Crystal & Symmetry & System & Method & Remark & Result & experiment \\
\hline
NaPSe2 & R3m & - & PBEsol & doubtful: the gap is so narrow that the bands may be inverted & hole conductivity effective mass (directional harmonic mean) 0.571 m0 & - \\
tetragonal barium cobalt zinc nitride (Ba$_2$CoZnN) & P4/mmm, no. 123 & - & HSE06 & - & elastic stiffness constant C$_{33}$ 234.9 GPa; elastic stiffness constant C$_{44}$ 20.06 GPa; Voigt-Reuss-Hill Poisson ratio ν$_{VRH}$ 0.283; speed of sound (longitudinal, polycrystalline) 3.986 km/s; polycrystalline transverse sound velocity 2.192 km/s; Debye temperature Θ$_D$ from the average sound velocity 253.4 K & - \\
monoclinic zirconium titanium carbide (ZrTiC) & C2/m, no. 12 & - & r2SCAN & - & volume per atom 15 Å³ per atom & - \\
monoclinic As$_2$CdHgP$_2$Sr$_4$ & Pm, no. 6 & - & MACE-MPA-0 (machine-learned potential) & - & compression modulus 34 GPa & - \\
monoclinic barium cobalt oxide (Ba$_3$CoO$_6$) & C2/m, no. 12 & - & HSE12s & - & largest on-site spin moment 2.203 Bohr magnetons & - \\
tetragonal intermetallic BaMg$_2$In$_2$ & I4/mmm, no. 139 & - & HSE12s & - & volume per atom 30 Å³ per atom & - \\
K3SbSe3 & R3m & - & PBEsol & - & lowest zone-center optical phonon frequency (negative if imaginary) 63.59 1/cm; average electronic part of the relative permittivity 4.847; static refractive index n(0) averaged over directions 2.202; signed birefringence (n$_ε$ − n$_ω$) -0.300 & - \\
rhombohedral intermetallic NbRhCo$_3$Ni & R3m, no. 160 & - & PBEsol & - & energy relative to the composition-weighted average of NbRhNi$_4$ and NbRhCo$_4$ in their F$\bar{4}$3m forms 13.81 meV/atom; Voigt-Reuss-Hill Poisson ratio ν$_{VRH}$ 0.305; speed of sound (longitudinal, polycrystalline) 6.175 km/s; polycrystalline transverse sound velocity 3.270 km/s; Debye temperature Θ$_D$ from the average sound velocity 476.2 K & - \\
3C-CSi & - & - & HSE06 & - & theoretical bandgap 2.2 eV & band gap = 2.3 eV (3C, indirect) \\
tetragonal niobium molybdenum nitride (NbMoN) & P4/nmm, no. 129 & under biaxial strain of -2% in the (001) plane & LDA & - & DOS near E$_F$ (about ±0.2 eV) 0.277 states/eV per atom; strain energy 23.10 meV/atom; mean in-plane normal stress in the tension-positive convention -15.56 GPa & - \\
tetragonal GeNb$_2$SiV$_2$ & P4mm, no. 99 & - & optB86b-vdW & - & formation energy -0.5 eV/atom & - \\
GeSiC2 & P-4m2 & +1.2% biaxial strain in the (001) plane & PET-OMAD-S (machine-learned potential) & - & volume per atom 11 Å³ per atom & - \\